First-principles data

Calculations on PtCu6 (space group R-3m) with PET-OMat-S (machine-learned potential) yield an isotropic shear modulus μ (Hill approximation) of 57.14 GPa, a VRH-averaged elastic modulus E of 152.6 GPa, an elastic constant C11 of 255.3 GPa, an elastic constant C12 of 110.6 GPa, an elastic constant C13 of 102.4 GPa and an elastic constant C33 of 247.0 GPa.

Calculations on In5Al3N4P4 (space group P3m1) with PET-OMAD-S+D3(BJ) (machine-learned potential) yield an isotropic shear modulus μ (Hill approximation) of 34.89 GPa, a VRH-averaged elastic modulus E of 93.86 GPa, an elastic constant C11 of 140.6 GPa, an elastic constant C12 of 74.04 GPa, an elastic constant C13 of 74.05 GPa and an elastic constant C33 of 192.7 GPa.